DFT results

Task: estimate the r²SCAN result for Cu2HgSiSe2S2 [Fmm2].
Answer: distance between the nearest silicon and sulfur atoms 2.15 angstrom, distance between the nearest copper and sulfur atoms 2.29 angstrom, distance between the nearest silicon and selenium atoms 2.30 angstrom and distance between the nearest mercury and selenium atoms 2.63 angstrom